Simulation summary

| compound | symmetry | case | method | specific surface energy [J/m^2] |
|---|---|---|---|---|
| germanium ditelluride (100) | #122 | top layer half a layer of Te, then Ge | r²SCAN+rVV10 | 0.39 |
| SmMnSi₂ (010) | #63 | top layer Si, then Sm | r²SCAN | 1.47 |
| SrCrF₆ (010) | #12 | top layer 2 F, then SrCrF₂ | r²SCAN+U | 0.23 |
| vanadium(III) oxide chloride (001) | #59 | top layer Cl, then V | r²SCAN+U+rVV10 | 0.12 |